{"formula": "Sr2TiBiS6", "sg": "R-3", "xc": "PBEsol", "density of states within about 0.2 eV of the Fermi level [states/eV per atom]": 0.563}
{"formula": "Sn₂Co₄Fe₃", "sg": "P3̄m1", "xc": "SevenNet-l3i5 (machine-learned potential)", "volume [Å³ per atom]": 13.2}
{"formula": "Lu4ScCd5", "sg": "P4/mmm", "xc": "PET-OMat-S (machine-learned potential)", "lowest optical phonon at the zone centre (negative if imaginary) [cm⁻¹]": 39.96}
{"formula": "VRe₃S₄Te₄", "sg": "R3m", "xc": "MACE-MPA-0 (machine-learned potential)", "volume [Å³ per atom]": 22.0}
{"formula": "thortveitite (Sc2Si2O7)", "sg": "C2/m", "case": "at 2.5 GPa", "xc": "r²SCANh", "calculated smallest direct gap [eV]": 6.240}
{"formula": "AgPdSn", "sg": "F-43m", "case": "on the lattice of AgAuSn", "xc": "PET-OMat-S (machine-learned potential)", "bulk modulus [GPa]": 57}
{"formula": "VHf₂Se₄Te₂", "sg": "P3m1", "case": "keeping the Mo₂VSe₄Te₂ lattice", "xc": "HSE06+D3(BJ)", "density of states within about 0.2 eV of the Fermi level [states/eV per atom]": 0.129, "spin polarisation near the Fermi level [%]": -35.45, "largest spin moment on one atom [μB]": 1.427}
{"formula": "V2RhCo", "sg": "P4/mmm", "xc": "PBEsol", "energy of formation [eV per atom]": -0.26}